{"compound": "PtNb2", "space_group": "I4/mcm", "method": "PBEsol", "DOS within ~0.2 eV of EF [states/eV per atom]": 0.951, "GH [GPa]": 89.88, "Hill Young's modulus EH [GPa]": 238.3, "c11 [GPa]": 332.9, "c12 [GPa]": 194.9, "c13 [GPa]": 136.0}
{"compound": "InRhLi2", "space_group": "F-43m", "method": "r2SCAN+rVV10", "DOS within ~0.2 eV of EF [states/eV per atom]": 0.336, "mean magnitude of the group velocity on the Fermi surface [10⁵ m/s]": 7.967}
{"compound": "eta-Sn4Au", "space_group": "Ccce", "system": "under biaxial strain of +0.8% in the (001) plane", "method": "LDA", "DOS within ~0.2 eV of EF [states/eV per atom]": 0.469}
{"compound": "InAuSb", "space_group": "P3m1", "method": "WC", "DOS within ~0.2 eV of EF [states/eV per atom]": 0.492, "mean magnitude of the group velocity on the Fermi surface [10⁵ m/s]": 10.38}
{"compound": "Mo3Zr3N4", "space_group": "R32", "method": "HSE06", "DOS within ~0.2 eV of EF [states/eV per atom]": 0.385}
{"compound": "AlZr5", "space_group": "Cmmm", "system": "at the lattice parameters of Zr5In", "method": "LDA (VWN)", "remark": "doubtful: the average over energy may be far from the value at the Fermi level itself, and can even change the other way", "DOS within ~0.2 eV of EF [states/eV per atom]": 1.200}
{"compound": "InVTa", "space_group": "Imma", "method": "HSE06", "DOS within ~0.2 eV of EF [states/eV per atom]": 0.560}
{"compound": "Ba2Al3Si", "space_group": "P-6m2", "method": "HISS+SOC", "DOS within ~0.2 eV of EF [states/eV per atom]": 0.459}